Computed values

dissociation of adsorbed Si3H8 into adsorbed SiH3SiH2SiH2 and H on PF3-precovered Co/Si-terminated CoSi(100) (4.3 PF3/nm²), lateral cell area: 1.17 nm² | rev-vdW-DF2 (remark: this method missed its lab check on clean surfaces' barriers; an adsorbed state may be short-lived) | reverse barrier referenced to the products adsorbed separately: 0.11 eV
wurtzite AlN (space group P63mc), Li on Al's site next to Mg on Al's site, in its lowest form at each charge | DD-r2SCAN (remark: the pair may not be bound; not checked against measurements) | trace of the relaxation volume tensor for q = -2, EF at the VBM: 8.8 Å^3 | relaxation volume in charge state -2 with the Fermi level at the conduction band minimum: -5.2 Å^3 | change in formation energy per unit tensile biaxial strain in the (001) plane for charge state -2 with the Fermi level at the valence band maximum: -483 meV/% | strain sensitivity of the defect formation energy under [100] uniaxial tensile stress, signed minimum over orientations (q = -2, Fermi level at VBM): -174 meV/% | formation energy change per unit tensile strain under [100] uniaxial stress, highest value over orientations, q = -2, EF at the valence band maximum: -171 meV/%
zinc-blende GaAs, defect pair of O substituting for As and an As vacancy, total spin moment of 0 μB in the 0 charge state and 1 μB in the -1 charge state | DD-r2SCAN (remark: one charge is never the lowest (negative U); the same atoms are lower as another defect; such barriers missed their lab check, and real ones can be far lower) | height of the crossing point above the initial-state minimum in the configuration coordinate diagram, electron capture at q = 0: 0.02 eV | electron capture barrier from Marcus theory (initial charge state 0): 0.02 eV | Marcus barrier for hole capture in charge state -1: 0.46 eV
alpha-Al2O3, defect pair of N substituting for O and Zn substituting for Al, charge 0, spin 1, about C1 symmetry, nucleus: O with 3 Al at 1.83 to 1.93 Å and 1 Zn at 2.14 Å, 2.68 Å from the atom with the most spin | r2SCAN on HSE06 geometries (remark: in a test radical the isotropic part was over 25% off the all-electron value) | isotropic hyperfine interaction with the oxygen-17 nucleus: -10.5 MHz | ¹⁷O dipolar hyperfine coupling T (A∥ = a_iso + 2T): -6.83 MHz
Ga substituting for Al near the a-Al2O3/a-InGa3Zn2O8 interface, within a-Al2O3, 1.8 Å beyond interface 1, first shell of 4 O | DFT-r2SCAN (remark: one site in one model; shallow levels aren't counted) | charge state stable throughout the band gap of amorphous InGa3Zn2O8: 0.00 e
the aqueous cleavage of the Si-O bond of Si(OSiH3)2(NH2)-OSiH3 (a cluster model of silicon oxynitride) by H3PO4, 3 further explicit waters, etchant at 1 mol/L, associative path | PBE0-D3(BJ)/SMD//B3LYP-D4 (remark: this method missed its lab check; no saddle was found, so a constrained structure stands in for it) | relative Gibbs energy of TS2 (Si-O cleavage and H transfer, 25 °C, separated reactants = 0): 26.2 kJ mol⁻¹
bare MgO(100) surface, recoil ejection of O from the surface, PKA: outermost O, 5 O-Mg bonds to the surface, polar angle 50° from the outward normal, random unblocked azimuth, 1.41 nm² cell, 0 K | r2SCAN+rVV10 on r2SCAN geometries (remark: not checked against measurements) | energy required to fully detach neutral O without re-optimisation of any atomic positions: 9.58 eV
entrance-channel complex of the gas-phase NiCl2 + SiH2Cl2 → Ni(SiHCl2)Cl + HCl silylation, on the triplet surface | ωB97X-D3(BJ) | S_rel (298 K, 1 bar, separated reactants as zero): -133.9 J/(mol K) | Ni–Cl distance for the extra bond between the two reactants: 2.39 Å | bond order (Mayer) of the additional Ni···Cl bonding interaction between the reactants: 0.41 | Hirshfeld charge of the first reactant fragment: -0.16 e | total spin population on the atoms of the first reactant: 1.94
gaseous InClBr, name: bromochloroindium | G0W0@ωB97X-D3(BJ)//ωB97X-D3(BJ) (remark: not checked against measurements) | BE of occupied level 13 (levels counted from the highest, degeneracies grouped): 25.9 eV
amorphous As2Se3 network, one H2 molecule, deepest energy well in a single cell, centered 2.9 Å from the closest atom of the undisturbed matrix, with a closest contact of 2.87 Å between H and Se | PBE0-D3(BJ) on r2SCAN+rVV10 geometries (remark: not checked against measurements; a learned potential made the glass) | solution energy (relative to the free gas, negative if bound): -0.13 eV
the reaction Sc(Me-amd)3* → Sc(Me-amd)2* + Me-amd* on Al/Sc-terminated Al3Sc(111) precovered with 6.9 CH3 per nm², 2.03 nm² cell, Me-amd: N,N'-dimethylacetamidinate | RPBE//rev-vdW-DF2 (remark: the layer rearranges into a higher form than its reference, and a lower one may exist; no saddle, and the path may rise further; the reactant is unbound in this method, so this means little) | peak energy of the proposed reaction pathway with respect to the adsorbed reactant: 3.31 eV
cubic BN (F-43m) with Mg on 6.25% of the B sites (5.3×10²¹ cm⁻³), periodic array of neutral dopants, at the undoped r2SCAN lattice, no spin-orbit coupling | HSE06 on r2SCAN geometries (remark: not checked against measurements) | number of valence-band holes per acceptor: 1 | calculated Eg (undoped host): 5.787 eV